First-principles data

CaMgNb2B8 in No. 71 by PET-OMat-S (machine-learned potential) => bulk modulus 198 GPa